At the DFT (PBEsol) level, GeSi3O8 (P3) (+1.2% biaxial strain in the (0001) plane) shows a mean atomic volume of 16.7 Å3/atom.